- Co4CuAg (space group P4/mmm, #123): optB88-vdW (remark: doubtful: it includes the strain energy of another functional's geometry) energy of formation 0.2 eV per atom
- ZrCu4Zn (space group F-43m, #216): r2SCAN meta-GGA energy of formation -0.2 eV per atom
- Zr4InSiC2 (space group P-6m2): r²SCAN-L energy of formation -0.8 eV per atom
- FeAg2Cu3Sn6 (space group P3m1): DFT (PBEsol) energy of formation 0.0 eV per atom
- YRu2GaC (space group Cmcm, #63): rVV10 (remark: doubtful: it includes the strain energy of another functional's geometry) energy of formation -0.4 eV per atom
- HgPb4Se5 (space group R-3m): MACE-MPA-0 (machine-learned potential) energy of formation -0.5 eV per atom
- MnCu4Hg5 (space group P4/mmm): rSCAN (remark: doubtful: it includes the strain energy of another functional's geometry) energy of formation 0.2 eV per atom
- LiTaOsSn (space group F-43m, #216): RPA@r²SCAN (remark: doubtful: it includes the strain energy of another functional's geometry) energy of formation -0.4 eV per atom
- Pb7Se6Te (space group C2/m, #12): r2SCAN meta-GGA energy of formation -0.7 eV per atom
- MnNi4 (space group I4/m, #87): DFT-LDA (remark: doubtful) energy of formation 0.0 eV per atom
- Y5NiS4 (space group I4/m): DFT (PBEsol) energy of formation -1.8 eV per atom
- barium hexafluorotitanate (space group R-3m, #166): SevenNet-0 (machine-learned potential) energy of formation -3.6 eV per atom
- Ti5CuNi2 (space group P42/mmc, #131): HSE06 hybrid DFT (remark: doubtful: it includes the strain energy of another functional's geometry) energy of formation 0.0 eV per atom
- MgTiN2 (space group I41/amd, #141): DFT (PBEsol) energy of formation -1.5 eV per atom
- Al5GaP5As (space group P1, #1): r²SCAN+D4+SOC energy of formation -0.7 eV per atom
- InHgGaF6 (space group P312): HSE06 hybrid DFT (remark: doubtful: it includes the strain energy of another functional's geometry) energy of formation -2.1 eV per atom
- Ni9InSn2 (space group P-6m2): DFT (PBEsol) energy of formation 0.3 eV per atom
- WRu2Co (space group Pmm2, #25): r2SCAN meta-GGA energy of formation 0.0 eV per atom
- HfAgCuAl (space group F-43m, #216): r2SCAN meta-GGA energy of formation -0.2 eV per atom
- copper cadmium tin sulfide (space group Pmm2, #25): r2SCAN meta-GGA (remark: doubtful: it includes the strain energy of another functional's geometry) energy of formation -0.5 eV per atom
- MgPbSn2Te4 (space group Imma, #74), Imma atomic arrangement with 62% mixed pairs: GAM energy of formation -0.2 eV per atom
- Ba5As2OTe (space group P4/mmm, #123): r2SCAN meta-GGA energy of formation -1.8 eV per atom
- MgRu2P (space group Cmcm, #63): MACE-MPA-0 (machine-learned potential) energy of formation -0.5 eV per atom
- Mg2ErMn6Ni3 (space group P-1): DFT (PBE) energy of formation 0.0 eV per atom
- Ti4CdSb (space group P-6m2, #187): mBEEF energy of formation -0.3 eV per atom
- CFN (space group Pmmn, #59): r²SCAN+D3(BJ) energy of formation -0.1 eV per atom
- Pd7Sn3 (space group C2/m): HSE06 hybrid DFT energy of formation -0.7 eV per atom
- Ni4IrPdGe2 (space group P-4m2, #115): rev-vdW-DF2 (remark: doubtful: it includes the strain energy of another functional's geometry) energy of formation -0.2 eV per atom
- Ta3Co4Al (space group P4/mmm): DFT-LDA (remark: doubtful: it includes the strain energy of another functional's geometry) energy of formation -0.4 eV per atom
- Mg4La2PtAg (space group Amm2): r²SCAN+SOC energy of formation -0.5 eV per atom
- AuIn (space group P21/m, #11): DFT (PBEsol) (remark: doubtful: it relaxed to a cell whose proportions differ from the given one's by over 8%) energy of formation -0.2 eV per atom [experiment: AuIn (phase not stated): formation enthalpy = -10.8 kcal/mol (298.15 K)]
- La3Pd2Ge2 (space group Immm, #71): PET-OMat-S (machine-learned potential) energy of formation -0.9 eV per atom